{"formula": "Al2 Nb1 Pd3", "sg": "P4/mmm", "xc": "r2SCAN", "ε2^inter(0.5 eV)": 48, "ε2^inter(0.75 eV)": 30, "ε2^inter(1 eV)": 19, "ε2^inter(1.25 eV)": 16, "ε2^inter(1.5 eV)": 13, "ε2^inter(2 eV)": 9.6}